Calculated properties

formula & system & functional & shortest bond from adsorbate O to surface Ta [Å] \\
\hline
EtOH/TaC(100), clean & coverage 0.78 per nm², intact & rev-vdW-DF2 & 2.31 \\